Q: What does r2SCAN give for PbLaAlTiO6 (space group R3)?
A: The cell volume per atom is 11.5 Å³ per atom.

Task: estimate the r2SCAN result for CsBi3O5 (space group R3m).
Answer: electronic part of the relative permittivity (ε_el) 3.09, frequency of the lowest Γ-point optical mode -162 1/cm and highest Γ-point phonon frequency including LO–TO splitting 579 1/cm

Q: What does r2SCAN+rVV10 give for YBC (space group Cmcm)?
A: The energy above the lowest-energy combination of other phases is 52 meV atom⁻¹ and the Fermi-level density of states is 0.18 per eV per atom.

Task: estimate the r2SCAN+rVV10 result for TlPbTe2F2 (space group P2_1/m).
Answer: optical transmission window width above the lowest-energy plasmon 0.00 eV, spectral width of the hyperbolic region 2.40 eV, CIELAB chroma 34, L* value 84, CIE a* -10 and b* color value (+ yellow, − blue) 33

Q: What does r2SCAN+D4 give for TaO2Br (space group Cmcm)?
A: The magnetization M is 0.00 μ_B/atom.

Task: estimate the r2SCAN+rVV10 result for SbOI (space group Pnma).
Answer: frequency of the lowest Γ-point optical mode 23 1/cm and highest Γ-point phonon frequency including LO–TO splitting 626 1/cm

Task: estimate the PBEsol result for Li3Cu2P2 (space group R-3m).
Answer: cell volume per atom 13.1 Å³ per atom

Q: What does r2SCAN+D4 give for YSI (space group Pmmn)?
A: The electron band mass is 1.49 mₑ.